Computed values

Task: estimate the r2SCAN+rVV10 result for (001)-oriented polar orthorhombic Hf0.5Zr0.5O2 (space group Pca2_1) between short-circuited titanium-terminated TiN(111) electrodes (t = 8 cation layers, ordered alloy, B1 TiN strain-matched to the film, abrupt monodomain model, P = 0 for cubic fluorite, 1/2 excess H per outermost cation at the top interface, P pointing from bottom to top) (remark: not checked against measurements).
Answer: Pz(film center)/Pz(bulk) 107 %

Task: estimate the r2SCAN+rVV10 result for a shorted capacitor of polar (Pca21) ZrO2 (001) between Ti-ended TiN(111) electrodes (8 cation planes thick, rock-salt TiN strained to fit the film, abrupt single-domain model, polarization counted from cubic fluorite, with 1/2 O removed and 1/2 F added for each outermost cation at its top interface, polarized toward the top interface) (remark: not checked against measurements).
Answer: Pz(film center)/Pz(bulk) 94 %

Q: What does r2SCAN+rVV10 give for a short-circuited Rh(111)/wurtzite Al0.86Sc0.14N(0001)/Rh(111) capacitor (8 cation monolayers, chemically ordered with zigzag rows of the minor cation, single-domain state, abrupt contacts to fcc Rh strained onto the film) (remark: not checked against measurements)?
A: The Pz(film center)/Pz(bulk) is 100 %.

Q: What does r2SCAN+rVV10 give for (001)-oriented polar orthorhombic HfO2 (space group Pca2_1) between short-circuited nitrogen-terminated HfN(111) electrodes (d = 8 cation planes, B1-phase HfN strained to be commensurate with the film, one domain, abrupt junctions, P referred to the cubic fluorite parent phase) (remark: not checked against measurements; the electrode is strained by up to 5.8%; an electrode reconstructed)?
A: The Pz(film center)/Pz(bulk) is 106 %.

Q: What does r2SCAN+rVV10 give for a wurtzite-phase ZnO (0001) layer between two grounded N-terminated MoN (0001) contacts (tFE = 8 cation layers, MoN (NiAs type) strained to match the FE, single domain, abrupt metal/FE interfaces) (remark: not checked against measurements; an electrode reconstructed; carriers spilled into the film in r2SCAN+rVV10, so barriers and fields reflect a pinned band edge, not the interface)?
A: The Pz(film center)/Pz(bulk) is 97 %.

Task: estimate the r2SCAN+rVV10 result for a short-circuited CoSi2(001)/Hf0.5Zr0.5O2(001)/CoSi2(001) capacitor with a ferroelectric Pca2_1 film and Si-terminated electrodes (8 cation planes thick, ordered alloy, fluorite-type CoSi2 strained to fit the film, abrupt single-domain model, polarization counted from cubic fluorite, with 1/2 F added for each outermost cation at its top interface, polarized away from the top interface) (remark: not checked against measurements; the electrode is strained by up to 5.1%; an electrode reconstructed).
Answer: Pz(film center)/Pz(bulk) 100 %

Q: What does r2SCAN+rVV10 give for an orthorhombic (Pca2_1) HfO2(001) ferroelectric capacitor with Mo(110) electrodes at zero bias (8 cation planes thick, bcc Mo strained to fit the film, abrupt single-domain model, polarization counted from cubic fluorite, with 1/2 H added for each outermost cation at its top interface, polarized away from the top interface) (remark: not checked against measurements)?
A: The Pz(film center)/Pz(bulk) is 108 %.

Q: What does r2SCAN+rVV10 give for an orthorhombic (Pca2_1) Hf0.5Zr0.5O2(111) ferroelectric capacitor with Ru(0001) electrodes at zero bias (6 cation planes thick, ordered alloy, hcp Ru strained to fit the film, abrupt single-domain model, polarization counted from cubic fluorite, with Mo in place of all the outermost cations and 1 O added for each outermost cation at its top interface, polarized away from the top interface) (remark: not checked against measurements)?
A: The Pz(film center)/Pz(bulk) is 81 %.

Q: What does r2SCAN+rVV10 give for a shorted capacitor of wurtzite AlN (0001) between Pt(111) electrodes (8 cation planes thick, fcc Pt strained to fit the film, abrupt single-domain model, with 1/3 H added for each outermost cation at its top interface, polarized away from the top interface) (remark: not checked against measurements; an electrode reconstructed)?
A: The Pz(film center)/Pz(bulk) is 100 %.

Q: What does r2SCAN+rVV10 give for a shorted thin-film capacitor of wurtzite-structured ZnO(0001) with N-terminated VN(111) as top and bottom electrodes (8 cation layers, mismatch taken up by straining the rock-salt VN, abrupt interfaces, no domain walls) (remark: not checked against measurements; an electrode reconstructed; a band edge is near the Fermi level in r2SCAN+rVV10, so carriers may spill into the film)?
A: The Pz(film center)/Pz(bulk) is 97 %.

Q: What does r2SCAN+rVV10 give for a short-circuited MIM structure (insulator: wurtzite ZnO(0001), electrodes: MoSi2(110)) (8 cation planes, tetragonal MoSi2 under the strain needed to match the film, sharp single-domain model) (remark: not checked against measurements; the electrode is strained by up to 5.6%; carriers spilled into the film in r2SCAN+rVV10, so barriers and fields reflect a pinned band edge, not the interface)?
A: The Pz(film center)/Pz(bulk) is 103 %.